* AuO$_2$Pd (space group No. 194): v2-sregTM density of states within about 0.4 eV of the Fermi level 0.577 states/eV per atom
* FePdNi6 (space group P-6m2), Pt substituting for Ni (site 1 of 2), 1 in 18: HISS density of states within about 0.4 eV of the Fermi level 0.218 states/eV per atom, spin polarisation near the Fermi level -14.13 %, net spin moment of the cell 26.31 μB, largest spin moment on one atom 3.412 μB
* Sc6Zn6SnSi2 (space group C2/m): LDA density of states within about 0.4 eV of the Fermi level 0.670 states/eV per atom, energy of mixing from Sc2Zn2Sn and Sc2Zn2Si in the Cmmm structure 11.92 meV/atom
* BiSbZr$_6$ (space group No. 200), $\mathrm{Bi_{i}}$ (q = 0) center, 32-atom simulation cell: rVV10 density of states within about 0.4 eV of the Fermi level 1.079 states/eV per atom
* C$_7$Hf$_5$Ti$_2$ (space group No. 2): vdW-DF3-opt2 density of states within about 0.4 eV of the Fermi level 0.156 states/eV per atom
* ordered Hf$_2$Ge$_{0.5}$Si$_{0.5}$ (space group No. 97), $\mathrm{Ge_{Si}}$ (q = 0) center, 24-atom simulation cell: r2SCAN density of states within about 0.4 eV of the Fermi level 0.385 states/eV per atom
* Ba2MgCu2 (space group P4/mbm), Mn substituting for Cu, 25% Mn: r2SCAN density of states within about 0.4 eV of the Fermi level 0.751 states/eV per atom, spin polarisation near the Fermi level -6.81 %, net spin moment of the cell 4.4 μB, largest spin moment on one atom 4.338 μB
* Ru$_4$Sn$_6$Y (space group No. 121): MS-B86bl density of states within about 0.4 eV of the Fermi level 0.593 states/eV per atom
* MnP-type tungsten phosphide, $\mathrm{Cd_{W}}$ center, 1 of 16 replaced: r2SCAN+SOC density of states within about 0.4 eV of the Fermi level 0.439 states/eV per atom
* CaIrSr$_2$ (space group No. 62), $\mathrm{Co_{Ir}}$ center, 1 of 8 replaced: r2SCAN density of states within about 0.4 eV of the Fermi level 0.592 states/eV per atom
* titanium trialuminide (space group No. 139), $\mathrm{Au_{Al}}$ center (site 5 of 5), doped with 2.08% gold: r2SCAN density of states within about 0.4 eV of the Fermi level 0.380 states/eV per atom
* ordered W$_{0.75}$Mo$_{0.25}$ (space group No. 139): LDA density of states within about 0.4 eV of the Fermi level 0.539 states/eV per atom
* Au$_3$Si$_2$Sr (space group No. 12): rev-vdW-DF2 density of states within about 0.4 eV of the Fermi level 0.369 states/eV per atom
* Mo$_3$Si$_4$Ti$_2$ (space group No. 14), $\mathrm{Al_{Si}}$ center (next to 4 Mo, 1 Si and 4 Ti), 1 of 16 replaced: HSE06 density of states within about 0.4 eV of the Fermi level 0.484 states/eV per atom
* Ir$_3$Mn (space group No. 139), $\mathrm{Mg_{Mn}}$ center, 1 of 8 replaced: r2SCAN density of states within about 0.4 eV of the Fermi level 0.777 states/eV per atom, spin polarisation near the Fermi level 1.88 %, net spin moment of the cell 3.073 μB, largest spin moment on one atom 3.596 μB
* Al$_5$Cu$_7$Zr (space group No. 8), $\mathrm{Vac_{Cu}}$ (q = 0) center (site 2 of 3), 26-atom simulation cell: optB88-vdW density of states within about 0.4 eV of the Fermi level 0.343 states/eV per atom
* AlNb$_2$ (space group No. 140): r2SCAN density of states within about 0.4 eV of the Fermi level 0.661 states/eV per atom
* Mo (space group Im-3m): BEEF-vdW density of states within about 0.4 eV of the Fermi level 0.713 states/eV per atom
* CuTi$_3$ (space group No. 221), $\mathrm{Ta_{Ti}}$ center, 1 of 24 replaced: AM05 density of states within about 0.4 eV of the Fermi level 1.453 states/eV per atom
* MgCu2-type lanthanum dialuminide: LDA density of states within about 0.4 eV of the Fermi level 0.645 states/eV per atom
* Ca$_2$GaGe$_4$Zn$_3$ (space group No. 115), $\mathrm{Vac_{Zn}}$ (q = 0) center (5-fold site), 30-atom simulation cell: PBEsol density of states within about 0.4 eV of the Fermi level 0.284 states/eV per atom
* Ca$_2$CuPt$_3$ (space group No. 166): r2SCAN+SOC density of states within about 0.4 eV of the Fermi level 0.481 states/eV per atom
* Nb$_5$Te$_4$ (space group No. 87): PBEsol density of states within about 0.4 eV of the Fermi level 0.612 states/eV per atom
* Sn4GeSi3 (space group R3m): LDA (remark: doubtful: the average over energy may be far from the value at the Fermi level itself, and can even change the other way) density of states within about 0.4 eV of the Fermi level 0.160 states/eV per atom